Calculated properties

| formula | system | theory | remark | isotropic ⁶⁷Zn hyperfine coupling [MHz] | principal ⁶⁷Zn hyperfine value (smallest in size) [MHz] | principal ⁶⁷Zn hyperfine value (middle in size) [MHz] | principal ⁶⁷Zn hyperfine value (largest in size) [MHz] |
|---|---|---|---|---|---|---|---|
| amorphous oxide of Ga and Zn in the atomic ratio 1:5 | Zn atom (neighbours O at 1.83, 1.91 and 1.96 Å; nearest metal Zn at 2.94 Å; 2.34 Å from the defect) at an O vacancy (charge +1; the missing O was bonded to 5 Zn; nearest metals Zn at 2.2 Å, Zn at 2.2 Å, Zn at 2.3 Å, Zn at 2.4 Å and Zn at 2.7 Å) | r2SCAN meta-GGA | not checked against measurements; a learned potential made the glass; it may ionize in a larger cell; the isotropic part lacks core polarization; this form is never the stable one in HSE06 | 12.8 | 10.0 | 12.0 | 16.4 |
| amorphous In-Zn oxide (In:Zn = 1:3) | Zn atom (neighbours O at 1.85, 1.87 and 2.24 Å; nearest metal Zn at 2.67 Å; 2.44 Å from the defect) at an O vacancy (charge +1; the missing O was bonded to 2 In and 2 Zn; nearest metals In at 2.0 Å, Zn at 2.4 Å, In at 2.5 Å, Zn at 2.7 Å and Zn at 2.8 Å) | LAK on r²SCAN geometries | not checked against measurements; a learned potential made the glass; it may ionize in a larger cell; the isotropic part lacks core polarization; this form is never the stable one in HSE06 | 41.2 | 33.6 | 40.3 | 49.6 |
| amorphous InGaZnO4 of low density (5.53 g/cm³) | Zn atom (neighbours O at 1.87 and 1.98 Å; nearest metal Ga at 2.96 Å; 1.67 Å from the defect) with the most spin in its sphere at an O vacancy (charge +1; the missing O was bonded to 2 In, 1 Ga and 1 Zn; nearest metals Zn at 1.7 Å, Ga at 1.9 Å, In at 2.3 Å, In at 2.7 Å and Zn at 3.8 Å) | r2SCAN meta-GGA | not checked against measurements; a learned potential made the glass; the isotropic part lacks core polarization; this form is never the stable one in HSE06 | 446 | 435 | 436 | 467 |
| amorphous oxide of Ga and Zn in the atomic ratio 1:2 | Zn atom (neighbours O at 1.93, 1.95 and 2.00 Å; H at 1.69 Å; nearest metal Zn at 3.02 Å; 1.69 Å from the defect) at interstitial H (charge 0; as H on metal; nearest metals Zn at 1.6 Å, Zn at 1.7 Å, Ga at 2.6 Å, Zn at 2.7 Å and Zn at 2.9 Å) | r2SCAN meta-GGA | a learned potential made the glass; the structure isn't a minimum in HSE06; the isotropic part lacks core polarization; this form is never the stable one in HSE06 | -17.6 | -7.8 | -19.1 | -26.0 |